Fe$_{6}$Ga(0001) [#166], 17.1 Å slab
functional: HISS
theoretical band-gap energy: 0.00 eV

In$_{3}$B$_{2}$PAs$_{4}$ [#44]
functional: HISS
remark: doubtful
theoretical E$_{g}$ (direct): 0.631 eV

Au$_{2}$AgInSb [#156]
functional: DFT-r2SCAN
lattice parameter along the a axis: 4.331 Å
unit-cell parameter c: 6.938 Å
calculated density: 10.88 g/cm^3
nearest-neighbor distance averaged over all atoms: 2.814 Å
shortest nearest-neighbor distance: 2.811 Å

Ag$_{3}$TaSSe$_{3}$ [#160], Pb substituting for Ag (PbAg), sublattice concentration 1/12
functional: rev-vdW-DF2
cell spin magnetic moment: 0.998 μ_B
maximum site-projected spin moment: 0.219 μ_B

Hf$_{3}$Ti$_{3}$TeS$_{5}$Se$_{6}$ [#143], far configuration
functional: rVV10
D(E) averaged from about 0.4 eV below to about 0.4 eV above E$_{F}$: 0.309 states/eV per atom

MoVTe$_{4}$ [#8], sheet, N = 2 layers
functional: rVV10
cleaving energy: 0.56 J m⁻²

Ti3NbRu4 [P4/mmm], (110) surface, 4.3 Å film
functional: DFT-r2SCAN
remark: doubtful
D(E) averaged from about 0.2 eV below to about 0.2 eV above E$_{F}$: 0.660 states/eV per atom

Cs$_{2}$LiCoC$_{6}$N$_{6}$ [#225]
functional: DD-RSH-CAM
theoretical largest energy gap near the Fermi level: 9.977 eV
theoretical HOMO-LUMO gap: 9.977 eV

HfZr$_{4}$Zn(110) [#123], 8.9 Å slab
functional: DFT-r2SCAN
D(E) averaged from about 0.2 eV below to about 0.2 eV above E$_{F}$: 1.521 states/eV per atom

RbMn$_{4}$CrS$_{8}$ [#8]
functional: SevenNet-l3i5 (machine-learned potential)
cell volume per atom: 17.7 Å3/atom

Ag$_{4}$Cu [#12]
functional: r²SCAN+D4
D(E) averaged from about 0.4 eV below to about 0.4 eV above E$_{F}$: 0.264 states/eV per atom

RuIr2Co [P4/mmm]
functional: BLYP
remark: doubtful
net spin moment: 0.31 Bohr magnetons per atom

rock-salt SnTe, Re substituting for Sn, 1 in 16
functional: DFT-PBEsol
remark: doubtful
cell spin magnetic moment: 1.001 μ_B

WAl$_{3}$ [#25], neutral Al monovacancy (VAl) (site 2 of 3), 32-atom supercell, W-rich conditions
functional: PET-MAD-S 1.6 (machine-learned potential)
defect formation energy: 1.79 eV

Zr4Al [I4/m], (110) surface, 5.0 Å film
functional: DFT-r2SCAN
surface energy per unit area: 1.98 J m⁻²

A15 V$_{3}$Ge, La substituting for vanadium (La$_{\mathrm{V}}$), sublattice concentration 1/24
functional: DFT-PBEsol
D(E) averaged from about 0.4 eV below to about 0.4 eV above E$_{F}$: 1.136 states/eV per atom

Cs$_{3}$MnF$_{7}$ [#127], Sr substituting for Cs (SrCs) (10-fold site), sublattice concentration 1/12
functional: DFT-HSE06
theoretical largest energy gap near the Fermi level: 2.623 eV
theoretical HOMO-LUMO gap: 0.131 eV
cell spin magnetic moment: 13 μ_B
maximum site-projected spin moment: 3.101 μ_B

Ta5MoMn2Ga4C4 [Cm], far pair
functional: DFT-PBEsol
closest separation of the Mo atom pair: 5.285 Å

ZnBi$_{2}$F$_{12}$, O substituting for F (OF) (site 2 of 6) in a sheet, 8.33% O doping
functional: DFT-PBEsol
remark: doubtful
electron affinity (EA): 8.96 eV

Ni$_{5}$SiSe$_{2}$ [#139], sheet, thickness 1 layer
functional: HSE06+D3(BJ)
remark: doubtful: it includes the strain energy of another functional's geometry
heat of formation: -0.33 eV per atom

KCuBi2S4 [P21], Ca substituting for K, 1 in 4
functional: DFT-PBEsol
remark: doubtful
ΔE$_{sub}$: -0.78 eV

SnGe$_{2}$Se$_{2}$Te(110) [#36], 5.7 Å slab
functional: HSEsol
remark: doubtful: it includes the strain energy of another functional's geometry
surface energy per unit area: 0.11 J m⁻²

Mg$_{2}$GaSbN$_{4}$ [#31], Co substituting for Ga (CoGa), sublattice concentration 1/4
functional: PBEsol+SOC
cell spin magnetic moment: 3.993 μ_B
maximum site-projected spin moment: 2.595 μ_B
magnitude of the largest atomic orbital magnetic moment: 0.109 μ_B

Y$_{2}$Pd$_{5}$Cu$_{5}$ [#47], Sr substituting for Y (SrY) (18-fold site), sublattice concentration 1/4
functional: DFT-r2SCAN
D(E) averaged from about 0.4 eV below to about 0.4 eV above E$_{F}$: 0.301 states/eV per atom